DFT results

[r2SCAN meta-GGA] interstitial O in a-InGaZnO4 at a reduced density of 5.24 g/cm³, at a site where it rests at charge 0 as a peroxide ion, with O bonded to In at 2.14 Å, In at 2.15 Å, and O bonded to Zn at 2.04 Å, In at 2.28 Å (remark: a learned potential made the glass; not checked against measurements, and a related check on crystals missed; a single hole may be bound too weakly; one site in one model; includes a lasting rearrangement of the glass): effective correlation energy U_eff = -0.45 eV
[B2GP-PLYP-D3(BJ)//ωB97X-D3(BJ)] gaseous VI4, name: vanadium tetraiodide (remark: not checked against measurements; spin-contaminated; probably a little low, as the bonds to iodine come out too short): E(neutral) − E(anion) at the anion's equilibrium geometry = 3.82 eV
[r2SCAN+rVV10] HfO2 in the monoclinic P21/c phase with Si on 12.5% of cation sites, the dopants occupying adjacent cation planes in turn, planes perpendicular to the polar-phase b axis, stress-free, Hf28Si4O64 cell (remark: not checked against measurements; the monoclinic phase is strongly distorted): calculated E_gap (counting any defect levels) = 4.56 eV
[transition-state theory on rev-vdW-DF2//r2SCAN+rVV10] otherwise clean GaAs(111)A-2×2, reaction C2H5* → H* + C2H4(g) (β-hydride elimination; the group's β H atom goes to a surface Ga atom that is two bonds from its site) at two bonded surface atoms (Ga-C2H5 and bare As), 1.66 nm² cell (remark: not checked against measurements): log10(k/s⁻¹) at 400 °C = 1.6, log10(k/s⁻¹) at 550 °C = 3.6, log10(k/s⁻¹) at 700 °C = 5.1